Calculations on a Fe-on-Li substitution in lithium oxide in Fm3̄m, #225 (1/32 substitution) with DFT-HSE06 (remark: doubtful) yield a calculated maximum gap around the Fermi energy of 2.551 eV. In the lab, undoped Li2O (Fm-3m) shows a band gap of 8.0 eV (single crystal).
Calculations on a two-dimensional crystal of ZrBrCl in P2₁/m, #11 (2 ML) with HSE06+D3 (remark: doubtful) yield an electron band mass of 0.51 m0.
With DFT-HSE06, we obtain for a neutral S vacancy defect (site 2 of 5) in a sheet of WMo₂S₅Te (cell size N_atoms = 27) a calculated maximum gap around the Fermi energy of 1.430 eV and a calculated HOMO-LUMO energy gap ΔE_HL of 1.430 eV.
With DFT (LDA), we obtain for the (100) surface of La2SbTe3 in P4/nmm (6.6 Å film) a DOS within ~0.2 eV of E_F of 0.615 states/eV per atom.
Calculations on the (110) surface of Sc5SnBi4 in I4/m (19.8 Å film) with DFT-r2SCAN yield a nearest-neighbor distance averaged over all atoms of 2.932 angstrom, a height difference between the highest and lowest nuclei in the film of 19.09 angstrom and a shortest interatomic contact of 2.828 angstrom.
Calculations on a Na-on-Ca substitution in CaCo₂As₂ in Cmme, #67 (1/6 substitution) with DFT-PBEsol yield a DOS within ~0.4 eV of E_F of 0.708 states/eV per atom, a spin polarization ratio near the Fermi energy of 5.84 %, a net spin magnetic moment per cell of 2.576 μB and a largest atomic spin magnetic moment of 0.478 μB.
With DFT-r2SCAN, we obtain for I substituting for Se (site 1 of 2) in Hg2Zn3S3Se2 in R3m (1 in 8) an a of 4.002 angstrom, a lattice constant c of 51.17 angstrom, an average distance from the dopant site to its 4 nearest neighbors of 2.935 angstrom and a relative change in mean atomic volume of 2.073 %.
With DFT-PBEsol, we obtain for CsRbO in R3m (remark: doubtful) a one-third of the trace of the high-frequency dielectric tensor of 4.459 and a long-wavelength index of refraction (isotropic average) of 2.112.
With DFT-r2SCAN, we obtain for Ba₂HgSbBi(100) surface in Cmc2₁, #36 (7.4 Å thick layer) a calculated E_gap of 0.96 eV.
Calculations on a sheet of Ca2PbI6 in P-31m (1 layer) with HISS+SOC yield a calculated smallest direct gap of 3.777 eV.
With DFT-PBEsol, we obtain for S substituting for O in Hf2Zr2C3O in R-3m (1 in 4) a DOS within ~0.4 eV of E_F of 0.296 states/eV per atom.
Calculations on the (100) surface of YHf2Zr3N6 in C2/m (6.9 Å film) with DFT-r2SCAN yield a nearest-neighbor distance averaged over all atoms of 2.225 angstrom, a height difference between the highest and lowest nuclei in the film of 4.824 angstrom and a shortest interatomic contact of 2.132 angstrom.
Calculations on the (001) surface of Pt3AgCu8 in C2/m (12.8 Å film) with DFT-r2SCAN (remark: doubtful: the cells may differ in a second way, such as a distortion that only some of them made, so their differences needn't come from the stated change) yield an E_surf of 1.65 J/m².
With AM05, we obtain for Ca3PdAg2 in P4/mmm a DOS within ~0.4 eV of E_F of 0.553 states/eV per atom.
With DFT-r2SCAN, we obtain for neutral Cu in an interstitial position in Ba₃Sr₃As₄P₂ in P6̄2m, #189 (cell size N_atoms = 36) a greatest distance moved by any host atom of 0.443 angstrom.
With PET-OMat-S (machine-learned potential), we obtain for a neutral Bi vacancy defect in AgInBi in F4̄3m, #216 (24-atom supercell, referenced to the pure elements) an energy of formation of 0.44 eV.